Within PBEsol, Ca6Ni2PdIn3 in Cmmm is found to have a polycrystalline longitudinal sound velocity of 4.017 km/s, a speed of sound (shear waves, polycrystal) of 2.191 km/s and a Debye temperature Θ$_D$ from the average sound velocity of 254.4 K. Within MS-PBEl, Eu1 Ge6 Pt2 Sr1 in Amm2 is found to have a N(E) within ~0.2 eV of E$_F$ of 0.497 states/eV per atom, a spin polarization around the Fermi energy of 35.64 % and a largest atomic spin magnetic moment of 6.538 μB. Within r²SCAN+rVV10+SOC, Cs1 F5 Sr2 in I4/mmm is found to have an average volume per atom of 19.1 Å³/atom. Cu1 Pd1 Ta1 in P-6m2 was studied in MACE-MPA-0 (machine-learned potential), where its compression modulus equals 191 GPa.